First-principles data

amorphous InGaZnO₄, O atom (bonded to 1 In and 2 Ga; 3.28 Å from the defect) at an O vacancy (charge 0; the missing O was bonded to 3 In and 1 Zn; nearest metals In at 1.7 Å, Zn at 1.7 Å, In at 2.3 Å, In at 2.6 Å and Ga at 3.6 Å) / LAK on r2SCAN geometries (remark: such values missed their lab check; a learned potential made the glass) / electric quadrupole coupling constant C_Q of the O-17 nucleus: 5.17 MHz